Calculated properties

| Formula | Space group | Case | Theory | Result | measured |
|---|---|---|---|---|---|
| orthorhombic LaLuSe<sub>3</sub> | No. 63 | temperature: 300 | r²SCAN+rVV10 | lattice thermal conductivity in its best direction at 300 K by the Boltzmann equation in r2SCAN 3.42 W/(m K); mean lattice thermal conductivity with one isotope of each element at 300 K by the Boltzmann equation in r2SCAN 2.49 W/(m K); share of the heat-carrying phonons' scattering that is by four-phonon collisions at 300 K by the Boltzmann equation in r2SCAN 8 %; free path beyond which half of the heat is carried at 300 K by the Boltzmann equation in r2SCAN 15.6 nm | - |
| rhombohedral Cs<sub>4</sub>HgP<sub>2</sub> | No. 166 | temperature: 300 | r²SCAN+rVV10 | lattice thermal conductivity in its best direction at 300 K by the Boltzmann equation in r2SCAN 0.79 W/(m K); lattice thermal conductivity in its worst direction at 300 K by the Boltzmann equation in r2SCAN 0.68 W/(m K); ratio of the best direction's lattice thermal conductivity to the worst's at 300 K by the Boltzmann equation in r2SCAN 1.16; mean lattice thermal conductivity with one isotope of each element at 300 K by the Boltzmann equation in r2SCAN 0.76 W/(m K); mean width of the phonons, as a share of their frequency, at 300 K by the Boltzmann equation in r2SCAN 3.4 %; free path beyond which half of the heat is carried at 300 K by the Boltzmann equation in r2SCAN 11.9 nm | - |
| rhombohedral YAuO<sub>2</sub> | No. 166 | temperature: 300, grain: 20 | DFT-r2SCAN | lattice thermal conductivity in its best direction at 300 K by the Boltzmann equation in r2SCAN 5.66 W/(m K); mean lattice thermal conductivity with one isotope of each element at 300 K by the Boltzmann equation in r2SCAN 5.12 W/(m K); share of the heat-carrying phonons' scattering that is by four-phonon collisions at 300 K by the Boltzmann equation in r2SCAN 23 %; free path beyond which half of the heat is carried at 300 K by the Boltzmann equation in r2SCAN 8.2 nm | - |
| hexagonal ErGaO<sub>3</sub> | - | temperature: 300 | DFT-r2SCAN | lattice thermal conductivity in its best direction at 300 K by the Boltzmann equation in r2SCAN 16.35 W/(m K); mean lattice thermal conductivity with one isotope of each element at 300 K by the Boltzmann equation in r2SCAN 14.54 W/(m K); share of the heat-carrying phonons' scattering that is by four-phonon collisions at 300 K by the Boltzmann equation in r2SCAN 4 %; free path beyond which half of the heat is carried at 300 K by the Boltzmann equation in r2SCAN 145.1 nm | - |
| KLiMg3O4 | Cm | - | DFT-r2SCAN | lattice thermal conductivity in its best direction at 300 K by the Boltzmann equation in r2SCAN 7.54 W/(m K); free path beyond which half of the heat is carried at 300 K by the Boltzmann equation in r2SCAN 13.7 nm; mean lattice thermal conductivity with one isotope of each element at 300 K by the Boltzmann equation in r2SCAN 5.80 W/(m K); share of the heat-carrying phonons' scattering that is by four-phonon collisions at 300 K by the Boltzmann equation in r2SCAN 12 % | - |
| Rb2Cd2O3 | P21/c | temperature: 300 | DFT-r2SCAN | lattice thermal conductivity in its best direction at 300 K by the Boltzmann equation in r2SCAN 1.79 W/(m K); mean lattice thermal conductivity with one isotope of each element at 300 K by the Boltzmann equation in r2SCAN 1.45 W/(m K); share of the heat-carrying phonons' scattering that is by four-phonon collisions at 300 K by the Boltzmann equation in r2SCAN 20 %; free path beyond which half of the heat is carried at 300 K by the Boltzmann equation in r2SCAN 7.1 nm | - |
| Be2ThSe4 | Cccm | temperature: 300, grain: 50 | DFT-r2SCAN | lattice thermal conductivity in its best direction at 300 K by the Boltzmann equation in r2SCAN 5.00 W/(m K); lattice thermal conductivity in its worst direction at 300 K by the Boltzmann equation in r2SCAN 4.10 W/(m K); ratio of the best direction's lattice thermal conductivity to the worst's at 300 K by the Boltzmann equation in r2SCAN 1.22; mean lattice thermal conductivity with one isotope of each element at 300 K by the Boltzmann equation in r2SCAN 4.54 W/(m K); mean width of the phonons, as a share of their frequency, at 300 K by the Boltzmann equation in r2SCAN 1.0 %; share of the lattice thermal conductivity that is tunnelling between modes at 300 K by the Boltzmann equation in r2SCAN 3 % | - |
| monoclinic Na<sub>2</sub>Ge<sub>2</sub>O<sub>5</sub> | No. 14 | temperature: 300 | DFT-r2SCAN | lattice thermal conductivity in its best direction at 300 K by the Boltzmann equation in r2SCAN 3.12 W/(m K); mean lattice thermal conductivity with one isotope of each element at 300 K by the Boltzmann equation in r2SCAN 2.59 W/(m K); share of the heat-carrying phonons' scattering that is by four-phonon collisions at 300 K by the Boltzmann equation in r2SCAN 10 %; free path beyond which half of the heat is carried at 300 K by the Boltzmann equation in r2SCAN 24.2 nm; lattice thermal conductivity along a at 300 K by the Boltzmann equation in r2SCAN 3.12 W/(m K); lattice thermal conductivity along b at 300 K by the Boltzmann equation in r2SCAN 3.07 W/(m K) | - |
| tetragonal Hg<sub>2</sub>GeS<sub>4</sub> | No. 111 | temperature: 300 | DFT-r2SCAN | lattice thermal conductivity in its best direction at 300 K by the Boltzmann equation in r2SCAN 0.87 W/(m K); lattice thermal conductivity in its worst direction at 300 K by the Boltzmann equation in r2SCAN 0.79 W/(m K); ratio of the best direction's lattice thermal conductivity to the worst's at 300 K by the Boltzmann equation in r2SCAN 1.09; mean lattice thermal conductivity with one isotope of each element at 300 K by the Boltzmann equation in r2SCAN 0.85 W/(m K); mean width of the phonons, as a share of their frequency, at 300 K by the Boltzmann equation in r2SCAN 5.2 %; share of the lattice thermal conductivity that is tunnelling between modes at 300 K by the Boltzmann equation in r2SCAN 12 % | - |
| rhombohedral BaHf(BO<sub>3</sub>)<sub>2</sub> | No. 148 | temperature: 300 | DFT-r2SCAN | lattice thermal conductivity in its best direction at 300 K by the Boltzmann equation in r2SCAN 2.56 W/(m K); lattice thermal conductivity in its worst direction at 300 K by the Boltzmann equation in r2SCAN 1.32 W/(m K); ratio of the best direction's lattice thermal conductivity to the worst's at 300 K by the Boltzmann equation in r2SCAN 1.93; mean lattice thermal conductivity with one isotope of each element at 300 K by the Boltzmann equation in r2SCAN 2.17 W/(m K); mean width of the phonons, as a share of their frequency, at 300 K by the Boltzmann equation in r2SCAN 4.7 %; share of the lattice thermal conductivity that is tunnelling between modes at 300 K by the Boltzmann equation in r2SCAN 15 % | - |
| orthorhombic Ba<sub>4</sub>HgZnAs<sub>4</sub> | No. 23 | temperature: 300 | r²SCAN+rVV10 | lattice thermal conductivity in its best direction at 300 K by the Boltzmann equation in r2SCAN 0.79 W/(m K); lattice thermal conductivity in its worst direction at 300 K by the Boltzmann equation in r2SCAN 0.69 W/(m K); ratio of the best direction's lattice thermal conductivity to the worst's at 300 K by the Boltzmann equation in r2SCAN 1.14; mean lattice thermal conductivity with one isotope of each element at 300 K by the Boltzmann equation in r2SCAN 0.74 W/(m K); mean width of the phonons, as a share of their frequency, at 300 K by the Boltzmann equation in r2SCAN 3.7 %; share of the lattice thermal conductivity that is tunnelling between modes at 300 K by the Boltzmann equation in r2SCAN 17 % | - |
| trigonal CuZn<sub>3</sub>RhO<sub>5</sub> | No. 156 | temperature: 300 | DFT-r2SCAN | lattice thermal conductivity in its best direction at 300 K by the Boltzmann equation in r2SCAN 31.28 W/(m K); mean lattice thermal conductivity with one isotope of each element at 300 K by the Boltzmann equation in r2SCAN 28.50 W/(m K); share of the heat-carrying phonons' scattering that is by four-phonon collisions at 300 K by the Boltzmann equation in r2SCAN 11 %; free path beyond which half of the heat is carried at 300 K by the Boltzmann equation in r2SCAN 63.1 nm; rise in the lattice thermal conductivity in r2SCAN at 300 K with one isotope of each element 8.4 % | - |
| PtSiSb | P21/c | temperature: 300 | DFT-r2SCAN | lattice thermal conductivity in its best direction at 300 K by the Boltzmann equation in r2SCAN 23.81 W/(m K); lattice thermal conductivity in r2SCAN at 300 K in the worst direction 15.76 W/(m K); ratio of the lattice thermal conductivity in r2SCAN at 300 K in the best direction to that in the worst 1.5; mean lattice thermal conductivity with one isotope of each element at 300 K by the Boltzmann equation in r2SCAN 20.75 W/(m K); mean width of the phonons, as a share of their frequency, in r2SCAN at 300 K 0.5 %; share of the heat-carrying phonons' scattering that is by four-phonon collisions at 300 K by the Boltzmann equation in r2SCAN 3 % | - |
| Na4MgCr3O12 | I-4 | temperature: 300 | DFT-r2SCAN | lattice thermal conductivity in its best direction at 300 K by the Boltzmann equation in r2SCAN 1.01 W/(m K); mean lattice thermal conductivity with one isotope of each element at 300 K by the Boltzmann equation in r2SCAN 0.89 W/(m K); share of the heat-carrying phonons' scattering that is by four-phonon collisions at 300 K by the Boltzmann equation in r2SCAN 36 %; free path beyond which half of the heat is carried at 300 K by the Boltzmann equation in r2SCAN 3.6 nm | - |
| tetragonal Cs<sub>5</sub>LaTe<sub>8</sub> | No. 82 | temperature: 300 | r²SCAN+rVV10 | lattice thermal conductivity in its best direction at 300 K by the Boltzmann equation in r2SCAN 0.25 W/(m K); lattice thermal conductivity in its worst direction at 300 K by the Boltzmann equation in r2SCAN 0.23 W/(m K); ratio of the best direction's lattice thermal conductivity to the worst's at 300 K by the Boltzmann equation in r2SCAN 1.11; mean lattice thermal conductivity with one isotope of each element at 300 K by the Boltzmann equation in r2SCAN 0.23 W/(m K); mean width of the phonons, as a share of their frequency, in r2SCAN with dispersion forces at 300 K 5.9 %; share of the lattice thermal conductivity that is tunnelling between modes in r2SCAN with dispersion forces at 300 K 40 % | - |
| rhombohedral K<sub>3</sub>TmU<sub>3</sub>O<sub>12</sub> | No. 166 | temperature: 300 | DFT-r2SCAN | lattice thermal conductivity in its best direction at 300 K by the Boltzmann equation in r2SCAN 3.25 W/(m K); mean lattice thermal conductivity with one isotope of each element at 300 K by the Boltzmann equation in r2SCAN 3.01 W/(m K); share of the heat-carrying phonons' scattering that is by four-phonon collisions at 300 K by the Boltzmann equation in r2SCAN 18 %; free path beyond which half of the heat is carried at 300 K by the Boltzmann equation in r2SCAN 10.5 nm | - |
| trigonal Li<sub>2</sub>HfF<sub>6</sub> | No. 162 | temperature: 300 | DFT-r2SCAN | lattice thermal conductivity in its best direction at 300 K by the Boltzmann equation in r2SCAN 3.76 W/(m K); mean lattice thermal conductivity with one isotope of each element at 300 K by the Boltzmann equation in r2SCAN 3.27 W/(m K); share of the heat-carrying phonons' scattering that is by four-phonon collisions at 300 K by the Boltzmann equation in r2SCAN 10 %; free path beyond which half of the heat is carried at 300 K by the Boltzmann equation in r2SCAN 9.1 nm | - |
| rhombohedral MgZrO<sub>3</sub> | No. 161 | temperature: 300 | DFT-r2SCAN | lattice thermal conductivity in its best direction at 300 K by the Boltzmann equation in r2SCAN 11.29 W/(m K); mean lattice thermal conductivity with one isotope of each element at 300 K by the Boltzmann equation in r2SCAN 10.80 W/(m K); share of the heat-carrying phonons' scattering that is by four-phonon collisions at 300 K by the Boltzmann equation in r2SCAN 4 %; free path beyond which half of the heat is carried at 300 K by the Boltzmann equation in r2SCAN 50.7 nm | - |
| Cs2CaSiO4 | P21/m | temperature: 300 | DFT-r2SCAN | lattice thermal conductivity in its best direction at 300 K by the Boltzmann equation in r2SCAN 1.55 W/(m K); mean lattice thermal conductivity with one isotope of each element at 300 K by the Boltzmann equation in r2SCAN 1.39 W/(m K); share of the heat-carrying phonons' scattering that is by four-phonon collisions at 300 K by the Boltzmann equation in r2SCAN 14 %; free path beyond which half of the heat is carried at 300 K by the Boltzmann equation in r2SCAN 15.5 nm | - |
| tetragonal AlTaO<sub>4</sub> | No. 109 | temperature: 300, grain: 20 | DFT-r2SCAN | lattice thermal conductivity in its best direction at 300 K by the Boltzmann equation in r2SCAN 10.98 W/(m K); lattice thermal conductivity in its worst direction at 300 K by the Boltzmann equation in r2SCAN 10.56 W/(m K); ratio of the best direction's lattice thermal conductivity to the worst's at 300 K by the Boltzmann equation in r2SCAN 1.04; mean lattice thermal conductivity with one isotope of each element at 300 K by the Boltzmann equation in r2SCAN 10.84 W/(m K); mean width of the phonons, as a share of their frequency, at 300 K by the Boltzmann equation in r2SCAN 1.9 %; share of the lattice thermal conductivity that is tunnelling between modes at 300 K by the Boltzmann equation in r2SCAN 4 % | - |
| trigonal ScAlF<sub>6</sub> | No. 149 | temperature: 300 | DFT-r2SCAN | lattice thermal conductivity in its best direction at 300 K by the Boltzmann equation in r2SCAN 15.67 W/(m K); lattice thermal conductivity in its worst direction at 300 K by the Boltzmann equation in r2SCAN 8.30 W/(m K); ratio of the best direction's lattice thermal conductivity to the worst's at 300 K by the Boltzmann equation in r2SCAN 1.89; mean lattice thermal conductivity with one isotope of each element at 300 K by the Boltzmann equation in r2SCAN 10.75 W/(m K); mean width of the phonons, as a share of their frequency, at 300 K by the Boltzmann equation in r2SCAN 1.5 %; free path beyond which half of the heat is carried at 300 K by the Boltzmann equation in r2SCAN 32.8 nm | - |
| orthorhombic Cs<sub>2</sub>LiTaS<sub>4</sub> | No. 70 | temperature: 300 | DFT-r2SCAN | lattice thermal conductivity in its best direction at 300 K by the Boltzmann equation in r2SCAN 0.54 W/(m K); mean lattice thermal conductivity with one isotope of each element at 300 K by the Boltzmann equation in r2SCAN 0.35 W/(m K); share of the heat-carrying phonons' scattering that is by four-phonon collisions at 300 K by the Boltzmann equation in r2SCAN 31 %; free path beyond which half of the heat is carried at 300 K by the Boltzmann equation in r2SCAN 2.3 nm | - |
| tetragonal PbWO<sub>4</sub> | - | temperature: 300 | DFT-r2SCAN | lattice thermal conductivity in its best direction at 300 K by the Boltzmann equation in r2SCAN 1.56 W/(m K); lattice thermal conductivity in its worst direction at 300 K by the Boltzmann equation in r2SCAN 1.46 W/(m K); ratio of the best direction's lattice thermal conductivity to the worst's at 300 K by the Boltzmann equation in r2SCAN 1.07; mean lattice thermal conductivity with one isotope of each element at 300 K by the Boltzmann equation in r2SCAN 1.53 W/(m K); mean width of the phonons, as a share of their frequency, at 300 K by the Boltzmann equation in r2SCAN 3.9 %; share of the lattice thermal conductivity that is tunnelling between modes at 300 K by the Boltzmann equation in r2SCAN 21 % | - |
| cubic LuN | No. 225 | temperature: 300 | DFT-r2SCAN | lattice thermal conductivity in its best direction at 300 K by the Boltzmann equation in r2SCAN 31.38 W/(m K); mean lattice thermal conductivity with one isotope of each element at 300 K by the Boltzmann equation in r2SCAN 31.40 W/(m K); share of the heat-carrying phonons' scattering that is by four-phonon collisions at 300 K by the Boltzmann equation in r2SCAN 12 %; free path beyond which half of the heat is carried at 300 K by the Boltzmann equation in r2SCAN 44.4 nm | - |
| NaLiTa2O4 | R3m | temperature: 300 | DFT-r2SCAN | lattice thermal conductivity in its best direction at 300 K by the Boltzmann equation in r2SCAN 33.22 W/(m K); lattice thermal conductivity in its worst direction at 300 K by the Boltzmann equation in r2SCAN 6.15 W/(m K); ratio of the best direction's lattice thermal conductivity to the worst's at 300 K by the Boltzmann equation in r2SCAN 5.40; mean lattice thermal conductivity with one isotope of each element at 300 K by the Boltzmann equation in r2SCAN 24.26 W/(m K); mean width of the phonons, as a share of their frequency, at 300 K by the Boltzmann equation in r2SCAN 1.7 %; share of the lattice thermal conductivity that is tunnelling between modes at 300 K by the Boltzmann equation in r2SCAN 1 % | - |
| rhombohedral LaZnPO | No. 166 | temperature: 300, grain: 20 | DFT-r2SCAN | lattice thermal conductivity in its best direction at 300 K by the Boltzmann equation in r2SCAN 10.16 W/(m K); mean lattice thermal conductivity with one isotope of each element at 300 K by the Boltzmann equation in r2SCAN 8.85 W/(m K); share of the heat-carrying phonons' scattering that is by four-phonon collisions at 300 K by the Boltzmann equation in r2SCAN 6 %; free path beyond which half of the heat is carried at 300 K by the Boltzmann equation in r2SCAN 75.9 nm | - |
| monoclinic Dy<sub>2</sub>O<sub>2</sub>Te | No. 15 | temperature: 300 | DFT-r2SCAN | lattice thermal conductivity in its best direction at 300 K by the Boltzmann equation in r2SCAN 7.24 W/(m K); mean lattice thermal conductivity with one isotope of each element at 300 K by the Boltzmann equation in r2SCAN 5.34 W/(m K); share of the heat-carrying phonons' scattering that is by four-phonon collisions at 300 K by the Boltzmann equation in r2SCAN 9 %; free path beyond which half of the heat is carried at 300 K by the Boltzmann equation in r2SCAN 10.3 nm | - |
| hexagonal Sm<sub>2</sub>OTeF<sub>2</sub> | No. 176 | temperature: 300 | DFT-r2SCAN | lattice thermal conductivity in its best direction at 300 K by the Boltzmann equation in r2SCAN 3.26 W/(m K); mean lattice thermal conductivity with one isotope of each element at 300 K by the Boltzmann equation in r2SCAN 2.11 W/(m K); share of the heat-carrying phonons' scattering that is by four-phonon collisions at 300 K by the Boltzmann equation in r2SCAN 5 %; free path beyond which half of the heat is carried at 300 K by the Boltzmann equation in r2SCAN 18.4 nm | - |
| hexagonal La<sub>2</sub>HgThO<sub>6</sub> | No. 194 | temperature: 300 | DFT-r2SCAN | lattice thermal conductivity in its best direction at 300 K by the Boltzmann equation in r2SCAN 6.48 W/(m K); lattice thermal conductivity in r2SCAN at 300 K in the worst direction 4.59 W/(m K); ratio of the lattice thermal conductivity in r2SCAN at 300 K in the best direction to that in the worst 1.4; mean lattice thermal conductivity with one isotope of each element at 300 K by the Boltzmann equation in r2SCAN 5.88 W/(m K); mean width of the phonons, as a share of their frequency, in r2SCAN at 300 K 2.2 %; share of the lattice thermal conductivity that is tunnelling between modes at 300 K by the Boltzmann equation in r2SCAN 4 % | - |
| orthorhombic Ca2Si | Pnma | - | DFT-r2SCAN | lattice thermal conductivity in its best direction at 300 K by the Boltzmann equation in r2SCAN 2.53 W/(m K); free path beyond which half of the heat is carried at 300 K by the Boltzmann equation in r2SCAN 12.4 nm; mean lattice thermal conductivity with one isotope of each element at 300 K by the Boltzmann equation in r2SCAN 2.44 W/(m K); share of the heat-carrying phonons' scattering that is by four-phonon collisions at 300 K by the Boltzmann equation in r2SCAN 7 % | - |
| AlN | F-43m | temperature: 300 | DFT-r2SCAN | lattice thermal conductivity in its best direction at 300 K by the Boltzmann equation in r2SCAN 313.13 W/(m K); mean lattice thermal conductivity with one isotope of each element at 300 K by the Boltzmann equation in r2SCAN 313.46 W/(m K); share of the heat-carrying phonons' scattering that is by four-phonon collisions at 300 K by the Boltzmann equation in r2SCAN 2 %; free path beyond which half of the heat is carried at 300 K by the Boltzmann equation in r2SCAN 170.2 nm; lattice thermal conductivity along a at 300 K by the Boltzmann equation in r2SCAN 313.13 W/(m K); lattice thermal conductivity along b at 300 K by the Boltzmann equation in r2SCAN 313.13 W/(m K) | AlN (phase not stated): thermal conductivity 185 W/(m K) (ceramic, sintered with 5% YF3, yttrium aluminate second phase) |
| orthorhombic KBi | No. 19 | temperature: 300 | r²SCAN+rVV10 | lattice thermal conductivity in its best direction at 300 K by the Boltzmann equation in r2SCAN 0.52 W/(m K); mean lattice thermal conductivity with one isotope of each element at 300 K by the Boltzmann equation in r2SCAN 0.34 W/(m K); mean width of the phonons, as a share of their frequency, in r2SCAN with dispersion forces at 300 K 5.4 %; share of the lattice thermal conductivity that is tunnelling between modes in r2SCAN with dispersion forces at 300 K 25 %; share of the heat-carrying phonons' scattering that is by four-phonon collisions at 300 K by the Boltzmann equation in r2SCAN 14 %; free path beyond which half of the heat is carried at 300 K by the Boltzmann equation in r2SCAN 7.2 nm | - |